DFT results

At the DFT-PBEsol level, Zn2CrAl3O8 [R-3m] shows a highest spin magnetic moment among all atomic sites of 2.518 μB.

According to DFT-PBEsol, the (11-20) BaMoF6 surface [R-3m] (7.5 Å slab) has a highest spin magnetic moment among all atomic sites of 1.183 μB.

At the DFT-PBEsol level, vanadium replacing Hf in Ba2HfO4 [I4/mmm] (substitution level 1/5) shows a highest spin magnetic moment among all atomic sites of 0.900 μB.

At the DFT (r2SCAN) level, LiLa2FeO6 [R-3] (remark: not the ground state) shows a highest spin magnetic moment among all atomic sites of 2.456 μB.

At the hybrid DFT (HSE06) level, SrEuMg2Bi4 [Cmcm] shows a highest spin magnetic moment among all atomic sites of 7.016 μB and an alloy formation enthalpy from the I4/mmm parent compounds EuMgBi2 and SrMgBi2 of 0.492 meV/atom.

According to BEEF-vdW, Sr3VSi2O8 [P-3m1] has a highest spin magnetic moment among all atomic sites of 2.576 μB.

According to PBEsol+U, CmO [Fm-3m] (remark: not the ground state) has a highest spin magnetic moment among all atomic sites of 6.472 μB.

At the hybrid DFT (HSE06) level, N replacing O in Ag2NiO2 [R-3m] (with 7.14% nitrogen) shows a highest spin magnetic moment among all atomic sites of 1.449 μB.

According to hybrid DFT (HSE06), Ni replacing Co (8-fold site) in FeCo3Al2 [P4/mmm] (substitution level 1/12) has a highest spin magnetic moment among all atomic sites of 3.235 μB.

According to DFT (r2SCAN), Heusler FeCo2Ge [Fm-3m] has a highest spin magnetic moment among all atomic sites of 3.142 μB.

At the DFT-PBEsol level, the (110) Ag2Cu3F8 surface [C2/m] (10.2 Å slab) shows a highest spin magnetic moment among all atomic sites of 0.683 μB.

At the hybrid DFT (HSE06) level, the (311) Cu3Au-type Ni3In surface (5.6 Å slab) (remark: doubtful: the run may have ended in a false, metastable or unconverged electronic or spin state) shows a highest spin magnetic moment among all atomic sites of 0.984 μB.